Simulation summary

r2SCAN meta-GGA gives the orthorhombic BiLa$_{3}$O$_{7}$(011) surface (Cmcm) (terminated by O over 2 O, from the bulk band edges) an ionization potential of 5.89 eV.
r2SCAN meta-GGA gives the (213) surface of Ag2PdF4 (I4/mmm) (ending in F (out of AgF2) over AgF (out of AgF2) and Pd, from the bulk band edges) an ionization potential of 6.64 eV.
HSE06 hybrid DFT gives the monoclinic HgCN$_{2}$(011) surface (P2$_{1}$/c) (terminated by Hg over N, C and N, from the bulk band edges) an ionization potential of 6.36 eV.
HSE06 hybrid DFT predicts that the (100) surface of C4H7N8NaO3 (P-1) (ending in H over HON, from the bulk band edges) has an ionization potential of 6.95 eV.
r2SCAN meta-GGA predicts that the orthorhombic IrIn$_{2}$BiO$_{8}$(010) surface (Cmmm) (terminated by 2 O over BiIn$_{2}$IrO$_{4}$, from the bulk band edges) has an ionization potential of 6.79 eV.
HSE06 hybrid DFT predicts that the monoclinic SnMgAsP(110) surface (Cc) (terminated by half a plane of As over Mg, from the bulk band edges) has an ionization potential of 5.13 eV.
r2SCAN meta-GGA predicts that the triclinic Ba$_{3}$Ge$_{2}$B$_{6}$O$_{16}$(011) surface (P-1) (terminated by O over O and B, from the bulk band edges) has an ionization potential of 6.74 eV.
HSE06 hybrid DFT gives the monoclinic Al$_{2}$Y$_{4}$O$_{9}$(001) surface (terminated by O over O and Y, from the bulk band edges) an ionization potential of 7.18 eV.
r2SCAN meta-GGA predicts that the (010) surface of IrP2 (P21/c) (ending in P over Ir, from the bulk band edges) has an ionization potential of 5.88 eV.
r2SCAN meta-GGA predicts that the (01-12) surface of 21R-SiC (R3m) (ending in Si over C, Si, C and Si, from the bulk band edges) has an ionization potential of 6.07 eV. When SiC (phase not stated) is measured, the ionisation energy is 6.46 eV (p-type; sum of electron affinity and band gap).
r2SCAN meta-GGA gives the cubic ordered Ga$_{0.75}$Al$_{0.25}$P(100) surface (P-43m) (terminated by half a plane of Ga over 2 P, from the bulk band edges) an ionization potential of 5.23 eV.
HSE06 hybrid DFT predicts that the rhombohedral Ga$_{4}$CdAs$_{4}$S(01-120) surface (R3m) (terminated by CdGa$_{4}$As$_{4}$ over S, from the bulk band edges) has an ionization potential of 5.33 eV.
r2SCAN meta-GGA predicts that the monoclinic SnSrSiS$_{4}$(10-1) surface (P2$_{1}$/m) (terminated by Sr over S, from the bulk band edges) has an ionization potential of 5.15 eV.
r2SCAN+rVV10 gives the tetragonal Pb$_{2}$KBr$_{5}$(112) surface (I4/mcm) (terminated by half a plane of Br over Br, from the bulk band edges) an ionization potential of 6.81 eV.
HSE06 hybrid DFT predicts that the monoclinic ZnGd$_{2}$O$_{4}$(001) surface (C2/m) (terminated by O over Gd, from the bulk band edges) has an ionization potential of 6.84 eV.
r2SCAN meta-GGA gives the orthorhombic MgCa$_{3}$O$_{4}$(102) surface (Pmmm) (terminated by MgCa3O4 over MgCa3O4, from the bulk band edges) an ionization potential of 4.47 eV.
HSE06 hybrid DFT gives the hexagonal WSi$_{2}$(0001) surface (P6$_{2}$22) (terminated by WSi$_{2}$ over WSi$_{2}$, from the bulk band edges) an ionization potential of 3.85 eV.
r2SCAN meta-GGA predicts that the rhombohedral WMg$_{3}$O$_{6}$(11-20) surface (R-3) (terminated by O over Mg, from the bulk band edges) has an ionization potential of 7.21 eV.
HSE06 hybrid DFT gives the tetragonal Ga$_{2}$CuAgSe$_{4}$(102) surface (I-4) (terminated by Se over AgCuGa$_{2}$Se$_{2}$, from the bulk band edges) an ionization potential of 5.78 eV.
r2SCAN meta-GGA predicts that the monoclinic K$_{3}$HSe$_{2}$O$_{8}$(100) surface (C2/c) (terminated by K over 2 O, from the bulk band edges) has an ionization potential of 5.97 eV.
r2SCAN meta-GGA predicts that a (101)-oriented surface of cooperite (PtS) (terminated by S over 2 Pt, from the bulk band edges) has an ionization potential of 5.81 eV.
HSE06 hybrid DFT predicts that the tetragonal Ni$_{2}$MgO$_{4}$(101) surface (I4$_{1}$/a) (terminated by 2 O over 3 Ni, from the bulk band edges) has an ionization potential of 7.55 eV.
HSE06 hybrid DFT predicts that the monoclinic SrBON(10-2) surface (P2$_{1}$/c) (terminated by O over B, from the bulk band edges) has an ionization potential of 5.39 eV.
HSE06 hybrid DFT gives the tetragonal Ir$_{4}$Ge$_{5}$(001) surface (P-4c2) (terminated by half a plane of IrGe$_{2}$ over Ir, from the bulk band edges) an ionization potential of 4.74 eV.
r2SCAN+U predicts that the (0001) surface of Ba3MnNb2O9 (P-3m1) (ending in half a plane of Mn over Ba, from the bulk band edges) has an ionization potential of 3.11 eV.
HSE06 hybrid DFT gives the L-SbOF(001) surface (Pnma) (terminated by Sb over O, from the bulk band edges) an ionization potential of 5.55 eV.
r2SCAN+rVV10 predicts that the (201) surface of BaPd2Se4 (P21/m) (ending in 3 Se over BaPdSe, from the bulk band edges) has an ionization potential of 5.30 eV.
r2SCAN meta-GGA gives the tetragonal ZrS(001) surface (I4$_{1}$md) (terminated by S over Zr, from the bulk band edges) an ionization potential of 4.40 eV.
r2SCAN+rVV10 gives the (10-1) surface of Ba2GeSe4 (P21/m) (ending in Ba over Se, from the bulk band edges) an ionization potential of 4.31 eV.
r2SCAN meta-GGA gives the (10-14) surface of TlBe2(BO3)F2 (R32) (ending in O over Be, from the bulk band edges) an ionization potential of 7.59 eV.
r2SCAN meta-GGA predicts that the cubic Ca$_{4}$LiB$_{3}$N$_{6}$(100) surface (Im-3m) (terminated by half a plane of Ca over N, from the bulk band edges) has an ionization potential of 2.26 eV.
r2SCAN+rVV10 predicts that the tetragonal MgTe(100) surface (P4$_{2}$/mnm) (terminated by Mg over Te, from the bulk band edges) has an ionization potential of 6.40 eV.